Simulation summary

When Pt(111) on a litharge-type SnO(001) substrate is calculated with r2SCAN+rVV10, the separation between the metal and substrate slabs is 2.15 Å.
When Fm-3m ZrO2(110), distorted by relaxation, on Fm-3m TiC(100) is calculated with r2SCAN+rVV10 (remark: this method missed its lab check), the out-of-plane high-frequency dielectric constant of the film is 5.31.
We ran DFT (r2SCAN) on the a-Zr₀.₇Sr₀.₃O₁.₇/4H-SiC heterojunction (remark: a learned potential made the glass) and found that its gate dielectric density is 4.948 g/cm³ and its electronic contribution to the insulator's dielectric constant is 3.960.
We ran HSE06 with spin–orbit coupling on the interface of InP with Hg₀.₂₅Cd₀.₇₅S₀.₉₃₇₅Se₀.₀₆₂₅, (110) orientation, at the in-plane lattice constant of InP and found that its valence-band edge of InP above that of Hg₀.₂₅Cd₀.₇₅S₀.₉₃₇₅Se₀.₀₆₂₅ is 0.598 eV, its theoretical energy gap of InP is 1.384 eV and its theoretical energy gap of Hg₀.₂₅Cd₀.₇₅S₀.₉₃₇₅Se₀.₀₆₂₅ is 1.554 eV.